Q: What does r²SCAN+rVV10 give for the reaction Si-CH3 + HCl → Si-Cl + CH4 of one molecule with one Si-CH3 bond in organosilicate glass (SiCOH) with two methyl groups to three Si (modelled as Si27C18O45H54) (at one 1.85 Å bond picked for a low product, with the attacked Si bonded to 3 O and 1 C, and the leaving C to 3 H and 1 Si at angles of 111°, 111° and 111° to the bond) (remark: this method missed its lab check on reaction energies; the glass is a bond-switching model)?
A: The reaction energy ΔE (from the isolated molecule and bare glass, byproduct released as gas, negative if favorable) is -1.14 eV.

Q: What does r²SCAN+rVV10 give for InCl3 adsorbate on a bare α-Al2O3(0001) slab (non-dissociative adsorption, θ = 0.73 nm⁻²)?
A: The distortion energy of the surface on adsorption is 1.82 eV, the distortion energy of the adsorbate, E_dist,ads is 1.61 eV, the E_int between the deformed adsorbate and surface is -8.47 eV, the non-local van der Waals contribution to the adsorption energy is -0.50 eV, the adsorption ΔZPE is 0.05 eV and the largest harmonic wavenumber of the adsorbed species is 376 cm⁻¹.

Task: estimate the a mean-field microkinetic model on r²SCAN+rVV10//rev-vdW-DF2 (worse than guessing on published processes) result for the [RuCl2(CO)3]2–purge–Si3H8–purge sequence for thermal atomic layer deposition of RuSi on RuSi(110) (CsCl prototype, Ru/Si surface termination) (doses: 10 Pa for 2 s then 100 Pa for 10 s, with 5 s purges) (remark: this model missed its lab check; growth from the precursor alone may be false; the model has no sink for the precursor's carbon, so any that stays limits growth; some by-products' volatility is assumed; self-limited growth, off the film's composition).
Answer: net growth per cycle (GPC) of Ru at 200 °C 13 atoms/nm² and net growth per cycle (GPC) of Si at 200 °C 19 atoms/nm²

Task: estimate the rev-vdW-DF2 result for SiHI2 adsorbed on the (110) facet of Mo3Si with Si as the terminating layer (remark: some starts fell apart, so it may be short-lived).
Answer: d(I_ads–Mo_surf), shortest 2.98 angstrom, d(Si_ads–Mo_surf), shortest 2.46 angstrom, length of the I–Si bond in the adsorbed state 2.66 angstrom and length of the Si–H bond in the adsorbed state 1.51 angstrom

Q: What does optB88-vdW//rev-vdW-DF2 give for Rh(CH3)(CO)2_ads on rhodium (211) (remark: the same calculation in rev-vdW-DF2 missed its lab check)?
A: The E_form using solid Rh and CH4, H2O and H2 gases as references is 1.93 eV.

Task: estimate the hybrid DFT (HSE06) result for interstitial O in amorphous In-Zn oxide (In:Zn = 1:5) (at a site where it rests at charge 0 as a peroxide ion, with O bonded to In at 2.19 Å, Zn at 2.32 Å, and O bonded to Zn at 1.99 Å, Zn at 2.02 Å, In at 2.34 Å, Fermi level at the conduction band minimum, against ½O2) (remark: a learned potential made the glass; not checked against measurements, and a related check on crystals missed; a single hole may be bound too weakly; one site in one model).
Answer: formation energy in charge state -1 -0.20 eV

Task: estimate the TASK on r²SCAN geometries result for InGaZnO4 (R3m) doped with germanium to 7.7×10²⁰ atoms/cm³ (6.25% of the gallium sites) (crystal with separate Ga and Zn layers, neutral dopants in a periodic supercell, undoped r2SCAN lattice parameters, without SOC) (remark: not checked against measurements).
Answer: Fermi level position above the CBM 0.922 eV

Q: What does TASK give for V_O near the SiO2/Si0.75Ge0.25(001) interface, Si0.75Ge0.25 strained to Si (1.8 Å from interface 1 in a-SiO2, coordinated by 2 Si) (remark: one site in one model; shallow levels aren't counted)?
A: The lowest-energy charge state over the entire Si0.75Ge0.25 bandgap is 0.00 e.